An In atom (bonded to 5 O at 2.05 to 2.32 Å) in amorphous oxide of In and Zn in the atomic ratio 1:1 (quenched, defect-free, sample ID 6) was studied in r²SCAN with semicore states (remark: such values missed their lab check, which had only other elements; a learned potential made the glass), where its ¹¹⁵In quadrupolar coupling constant C_Q equals 245 MHz.
Within r²SCAN ΔSCF on r²SCAN+rVV10 geometries, a B atom (bonded to 3 H, and to Si and Co of the surface) of intact adsorbed BH3 on clean CoSi₂(111) with the surface stacking sequence Si/Co/Si (0.91 nm⁻² coverage) (remark: its lab check passed, but had no case like this) is found to have a binding energy of the B 1s photoemission line (zero at the Fermi level, calibrated using one measured line) of 187.16 eV.
Within DFT (PBEsol), migration of the Zn_{Ga}–V_{Ga} pair in zinc-blende gallium(III) arsenide (space group F4̄3m) (path: the lowest for long-range travel, charge -4) (remark: the pair may not be bound) is found to have a migration energy of 1.80 eV.
Within RPBE, silicon carbide (space group P6₃mc) (B4 structure, tensile axis ∥ [0001], uniaxial stress state) is found to have a tensile stress (true) at 1% extension of 5.02 GPa, a tensile stress (true) at 2.5% extension of 12.2 GPa, a tensile stress (true) at 5% extension of 22.8 GPa, a tensile stress (true) at 7.5% extension of 31.5 GPa, a tensile stress (true) at 10% extension of 38.1 GPa and a tensile stress (true) at 12.5% extension of 42.0 GPa.
An In atom (bonded to 4 O; 2.78 Å from the defect) at interstitial H (charge -1; as H on metal; nearest metals Zn at 1.6 Å, Ga at 1.8 Å, In at 2.8 Å, In at 3.1 Å and In at 3.3 Å) in amorphous phase of In-Ga-Zn-O with 2:1:2 cation stoichiometry was studied in HSE06 on r²SCAN geometries (remark: such values missed their lab check, which had only other elements; a learned potential made the glass; usually not the lowest form at this charge), where its ¹¹⁵In quadrupolar coupling constant C_Q equals 197 MHz.
A free-standing 1.75 nm thick (110) film of HfN (space group Fm-3m) (11 atomic layers) was studied in RPBE on rescaled r²SCAN geometries, where its density of states at the Fermi level equals 0.357 states/(eV atom).
Within PBEsol ΔSCF on HSE06 geometries, an N atom (bonded to 3 Si at 1.71 to 1.73 Å; 3.4 Å from the defect's centre; 1.9 Å into the amorphous Si4O5N2 from the interface) at an N dangling bond (backed by two Si) with added F (charge 0; 5.0 Å into the amorphous Si4O5N2 from the interface) in a stack of Si₄O₅N₂ on (001) silicon (remark: atoms' shifts narrowly missed their lab check; one small model of the interface) is found to have a change in the same atom's N 1s binding energy on introducing the defect of 0.20 eV, an initial-state N 1s binding energy shift relative to the same atom in the defect-free structure of 0.22 eV and a core-hole screening contribution to the N 1s shift with respect to the same atom in the absence of the defect of -0.02 eV.
An oxygen vacancy complexed with a hafnium substitutional on lanthanum in hexagonal lanthanum(III) oxide (space group P3̄m1) (charge -3, spin 1, on the O site with 4 La at a mean 2.39 Å, about Cs symmetry) was studied in PBEsol on HSE06 geometries (remark: the ground state is unsure), where its total spin population on the Hf atoms equals 0.13 electrons, its total spin population on the La atoms equals 1.30 electrons and its total spin population on the O atoms equals 0.57 electrons.